Computed values

Calculations on the (211) facet of La2Pd2Pb (P4/mbm) with DFT-r2SCAN yield a work function of 3.2 eV.
Calculations on Co(H2PO2)Cl·H2O (Pbca) with DFT-r2SCAN yield a largest atomic moment of 2.57 μB, a magnetisation of 0.00 T and a lead of parallel spins over the best other order of -6 meV per magnetic atom.
Calculations on YGeTe3 (P2_1/m) with DFT-r2SCAN yield an energy of formation of -0.8 eV/atom.
With DFT-r2SCAN, we obtain for the (102) facet of Nb36GaSi23 (Pmm2) a surface energy of 2.4 J/m2.